Crystal, Symmetry, System, Functional, Volume [Å³ per atom]
VZr8, #139, -, PBEsol, 21.0
MgCaRb2Sb2, #115, +1% strain applied along the [001] axis, PBEsol, 36.5
Al5NPAs3, #160, pressure: 1.5 GPa, PBEsol, 19.4
CoPd7Si2, I4/mmm, -, r2SCAN, 14.9